Fe5Sc (space group No. 191) | r2SCAN | lattice parameter along the a axis 4.933 Å | mass per unit volume 6.429 g/cm3 | mean nearest-neighbour distance 2.512 Å | minimum first-shell coordination distance d_min of Fe 2.444 Å | largest Fe–ligand distance in the first coordination shell 2.466 Å
NiLa4O8 (space group No. 65) | r2SCAN | lattice parameter along the a axis 5.304 Å | b-axis length 12.70 Å | unit cell dimension c 5.307 Å | mass per unit volume 6.894 g/cm3 | mean nearest-neighbour distance 2.093 Å
GaIn3Te3Se (space group No. 8) | r2SCAN | lattice parameter along the a axis 14.26 Å | b-axis length 4.307 Å | unit cell dimension c 7.417 Å | mass per unit volume 6.497 g/cm3 | mean nearest-neighbour distance 2.952 Å | conventional-cell β 100.7 °
PbSrCu2Lu2S6 (space group No. 38), ε_[100] = +1.5%, uniaxial | HSE06 | lattice parameter along the a axis 10.21 Å | b-axis length 3.891 Å | unit cell dimension c 12.92 Å | mass per unit volume 6.241 g/cm3 | mean nearest-neighbour distance 2.506 Å | minimum first-shell coordination distance d_min of Sr 2.972 Å
PdFr2F5 (space group No. 123), biaxial ε∥ = -1%, (001) plane | r2SCAN | lattice parameter along the a axis 6.480 Å | unit cell dimension c 4.342 Å | mass per unit volume 5.897 g/cm3 | mean nearest-neighbour distance 2.293 Å | minimum first-shell coordination distance d_min of Pd 1.965 Å | largest Pd–ligand distance in the first coordination shell 2.171 Å
Pd5Pt4 (space group No. 139), at p = 2 GPa | r2SCAN | lattice parameter along the a axis 9.947 Å | unit cell dimension c 2.753 Å | mass per unit volume 16.00 g/cm3 | mean nearest-neighbour distance 2.709 Å | minimum first-shell coordination distance d_min of Pd 2.709 Å | largest Pd–ligand distance in the first coordination shell 2.753 Å
NiCoCl6 (space group No. 162), ε_[0001] = +3%, uniaxial | rev-vdW-DF2 | lattice parameter along the a axis 5.862 Å | unit cell dimension c 5.808 Å | mass per unit volume 3.173 g/cm3 | mean nearest-neighbour distance 2.252 Å | minimum first-shell coordination distance d_min of Co 2.244 Å | largest Co–ligand distance in the first coordination shell 2.244 Å
CsH5P2O8 (space group No. 2), biaxial ε∥ = +1.5%, (100) plane | r2SCAN | lattice parameter along the a axis 6.788 Å | b-axis length 7.903 Å | unit cell dimension c 8.265 Å | mass per unit volume 2.759 g/cm3 | mean nearest-neighbour distance 1.326 Å | minimum first-shell coordination distance d_min of H 0.971 Å